{"compound": "amorphous indium-gallium oxide (3:1 In:Ga)", "system": "In atom (bonded to 6 O at 2.08 to 2.33 Å), defect-free, quenched sample 2", "method": "r2SCAN with semicore states", "remark": "such values missed their lab check, which had only other elements; a learned potential made the glass", "C_Q(¹¹⁵In) [MHz]": 328}
{"compound": "amorphous InGaZnO4 with a low mass density of 5.53 g cm⁻³", "system": "In atom (bonded to 5 O at 2.03 to 2.16 Å), defect-free, quenched sample 8", "method": "HSE06 on r2SCAN geometries", "remark": "such values missed their lab check, which had only other elements; a learned potential made the glass; the sign means little, as η is near 1", "C_Q(¹¹⁵In) [MHz]": -208}
{"compound": "non-crystalline In–Ga–Zn oxide with [In]:[Ga]:[Zn] = 2:1:1", "system": "In atom (bonded to 6 O; 3.68 Å from the defect) at interstitial H (charge +1; as a hydroxyl; nearest metals Zn at 2.5 Å, In at 2.5 Å, In at 2.6 Å, Ga at 2.7 Å and In at 3.1 Å)", "method": "HSE06 on r2SCAN geometries", "remark": "such values missed their lab check, which had only other elements; a learned potential made the glass", "C_Q(¹¹⁵In) [MHz]": 310}
{"compound": "non-crystalline In–Ga–Zn oxide with [In]:[Ga]:[Zn] = 5:1:3", "system": "In atom (bonded to 5 O; 3.99 Å from the defect) at an O vacancy holding one H (charge +1; as H on metal; the missing O was bonded to 2 In, 1 Ga and 1 Zn; nearest metals In at 2.0 Å, In at 2.2 Å, Zn at 2.5 Å, Ga at 2.8 Å and Zn at 3.6 Å)", "method": "HSE06 on r2SCAN geometries", "remark": "such values missed their lab check, which had only other elements; a learned potential made the glass; the structure isn't a minimum in HSE06", "C_Q(¹¹⁵In) [MHz]": -148}